According to TPSS, Al5NAs2Sb2 (space group Cm, No. 8) (at a pressure of 2 GPa) has a volume per atom of 22.5 Å3/atom.